According to LDA + Landauer transport, (011)-twinned MnP-type NiSi with Ni replaced by Mn at the twin boundary (GB solute coverage = 1.51 atoms nm⁻²) (remark: the same calculation in r2SCAN missed its lab check on pure metals' clean boundaries; what a magnetic solute adds depends strongly on the functional; the functionals differ on the solute's moment; may not be converged; its magnetic state is unsure) has a RA_↑ of 3.82 fΩ m² and a spin-down specific resistance of 3.82 fΩ m².
At the LDA + Landauer transport level, manganese substituting for Al at the Σ11 (113)[1-10] symmetric tilt grain boundary in L1₂ Al3Sc (GB solute coverage = 0.9 atoms nm⁻²) (remark: the same calculation in r2SCAN missed its lab check on pure metals' clean boundaries; what a magnetic solute adds depends strongly on the functional; may not be converged) shows a RA_↑ of 3.24 fΩ m² and a spin-down specific resistance of 3.42 fΩ m².
At the LDA + Landauer transport level, the L10 TiAl(101) / 7.2 F atoms per nm² / L10 TiAl(101) junction (sequence from the lowest layer up, close-packed rows parallel, top and bottom leads aligned) (remark: the same calculation in r2SCAN missed its lab check on sharp joins of pure metals; an idealized interface; its magnetic state is unsure) shows a RA_↑ of 4.98 fΩ m² and a spin-down specific resistance of 4.98 fΩ m².
At the LDA + Landauer transport level, a symmetric Σ9 (221)[1-10] tilt boundary with Mn-for-Ni substitution in NiAl (CsCl prototype) (GB solute coverage = 1.35 atoms nm⁻²) (remark: the same calculation in r2SCAN missed its lab check on pure metals' clean boundaries; a lower structure may exist; what a magnetic solute adds depends strongly on the functional; may not be converged) shows a RA_↑ of 1.98 fΩ m² and a spin-down specific resistance of 2.25 fΩ m².
According to LDA + Landauer transport, the Mn impurity in a Σ7 [-111](321) symmetric tilt boundary of BCC Mo (substitutional solute on the Mo site, 1.08 atoms nm⁻²) (remark: the same calculation in r2SCAN missed its lab check on pure metals' clean boundaries; the functionals differ widely on the added resistance; what a magnetic solute adds depends strongly on the functional; the functionals differ on the solute's moment; may not be converged; its magnetic state is unsure) has a RA_↑ of 1.46 fΩ m² and a spin-down specific resistance of 1.46 fΩ m².
At the LDA + Landauer transport level, fcc Ir Σ5 (310)[001] symmetric tilt grain boundary with Co segregant (substitutional solute on the Ir site, 4.28 atoms nm⁻²) (remark: the same calculation in r2SCAN missed its lab check on pure metals' clean boundaries; the solute hardly binds there; the solute's site lies off the boundary plane; the functionals differ widely on the added resistance; what a magnetic solute adds depends strongly on the functional; may not be converged) shows a RA_↑ of 1.42 fΩ m² and a spin-down specific resistance of 1.39 fΩ m².
According to LDA + Landauer transport, Co substituting for Ru at the Σ5 (210)[001] symmetric tilt grain boundary in CsCl-type RuAl (2.51 solute atoms per nm²) (remark: the same calculation in r2SCAN missed its lab check on pure metals' clean boundaries; the functionals differ widely on the added resistance; what a magnetic solute adds depends strongly on the functional; may not be converged; its magnetic state is unsure) has a RA_↑ of 3.67 fΩ m² and a spin-down specific resistance of 3.65 fΩ m².
At the r2SCAN + Landauer transport level, intergranular Mn in hcp Ru (Σ7 (0001) twist boundary) (substitutional solute on the Ru site, 2.26 atoms nm⁻²) (remark: this method missed its lab check on pure metals' clean boundaries; the functionals differ widely on the added resistance; what a magnetic solute adds depends strongly on the functional; may not be converged) shows a RA_↑ of 1.40 fΩ m² and a spin-down specific resistance of 1.51 fΩ m².